{"formula": "InNbO4", "sg": "P2/c", "case": "Ag substituting for In, 25% Ag", "xc": "DFT-PBEsol", "maximum local spin moment [μ_B]": 0.718}
{"formula": "HfZrAg", "sg": "P4/nmm", "case": "neutral O at an interstitial site (O_{i}), 24 atoms per supercell", "xc": "DFT-r2SCAN", "density of states within about 0.4 eV of the Fermi energy [states/eV per atom]": 0.754}
{"formula": "LuPb2", "sg": "I4/mmm", "case": "(101) surface, 10.9 Å film", "xc": "HLE17", "work function [eV]": 4.19}
{"formula": "Ti2Pt2Se7Te", "sg": "Pm", "case": "Ga-for-Pt substitution (Ga_{Pt}) (next to 5 Se and 1 Te), substituted fraction x = 1/4", "xc": "PET-OMat-S (machine-learned potential)", "remark": "doubtful: it includes the strain energy of another functional's geometry", "ΔE_sub [eV]": 0.36}
{"formula": "InGaAlP3", "sg": "Cmc21", "case": "(110) face, 3.9-Å-thick slab", "xc": "DFT-HSE06", "ionization potential (IP) [eV]": 6.19}
{"formula": "Ca3HfZr2N6", "sg": "C2/m", "case": "(100) surface, 21.1 Å film", "xc": "vdW-DF3-opt2", "ionization potential (IP) [eV]": 3.61}
{"formula": "La5Ru3Ga2", "sg": "I213", "case": "neutral La vacancy (16-fold site), 40-atom cell", "xc": "DFT-r2SCAN", "maximum change in position of a host atom [Å]": 0.156}
{"formula": "BaZnTiSe4", "sg": "P4/nbm", "case": "(100) surface, 8.1 Å film", "xc": "DFT-HSE06", "average nearest-neighbour interatomic distance [Å]": 2.538, "z_max − z_min of the slab's atomic positions [Å]": 6.925, "shortest nearest-neighbor distance [Å]": 2.376}
{"formula": "HfTi2SiO8", "sg": "Cmm2", "case": "Fe-for-Ti substitution (Fe_{Ti}) (site 2 of 2), substituted fraction x = 1/4", "xc": "SCAN+rVV10", "remark": "doubtful: it includes the strain energy of another functional's geometry", "ΔE_sub [eV]": 6.61}
{"formula": "Si5CGe4", "sg": "P1", "case": "Sb substituting for Ge (site 4 of 4), 1 in 12", "xc": "rMS-RPBEl", "remark": "doubtful: it includes the strain energy of another functional's geometry", "ΔE_sub [eV]": 1.08}
{"formula": "wolframite-type MgMoO4", "sg": "P2/c", "case": "(010) surface, 5.7 Å film", "xc": "CHGNet 0.3.0 (machine-learned potential)", "surface energy γ [J/m2]": 0.33}
{"formula": "LuScH2O2Se2", "sg": "Pm", "xc": "BEEF-vdW", "directionally averaged hole effective mass (harmonic mean) [m0]": 0.714}
{"formula": "Cd2Pb3Sn3S8", "sg": "Pmm2", "xc": "DFT-r2SCAN", "mass per unit volume [g/cm³]": 6.207, "average nearest-neighbour interatomic distance [Å]": 2.815, "unit-cell parameter a [Å]": 4.086, "b-axis lattice constant [Å]": 11.61, "length of lattice vector c [Å]": 8.226, "average nearest-neighbor distance around Pb (CN = 6) [Å]": 2.960}
{"formula": "Sc2Pd2Ag", "sg": "P4/mbm", "case": "neutral Sc-on-Ag antisite (Sc_{Ag}), 30 atoms per supercell", "xc": "BEEF-vdW", "density of states within about 0.4 eV of the Fermi energy [states/eV per atom]": 0.743}
{"formula": "Y3Sc5N8", "sg": "Pm", "case": "neutral Y-on-Sc antisite (Y_{Sc}) (site 3 of 5), 32 atoms per supercell, pure elements as reference", "xc": "r²SCAN+D3(BJ)-ATM", "formation energy E_f [eV]": 0.55}
{"formula": "Al5Sb3Se3", "sg": "Pmm2", "xc": "DFT-r2SCAN", "directionally averaged hole effective mass (harmonic mean) [m0]": 0.285}